Calculated properties

intermetallic LaPd$_{5}$Sn$_{2}$ (I4/mmm, no. 139) / PET-OMAD-S (machine-learned potential) (remark: doubtful: the cell and its end members may not have kept one structure) / Pd$_{3}$Sn–La$_{3}$Sn mixing energy (Pm$\bar{3}$m endmembers as reference) -5.353 meV/atom